Crystal & Space group & Method & Remark & Result & observed \\
\hline
NaBi7Cu7TcO8Se8 & Pm & r²SCAN & the magnetic order is undecided & largest atomic moment 2.41 μB; magnetisation 0.08 T; size of the spin polarisation at Fermi level 100 % & - \\
B2O3 (boron oxide) & C2/c & r²SCAN & - & calculated band gap 6.19 eV & B2O3 (α, hexagonal, P3121): band gap = 9.0 eV \\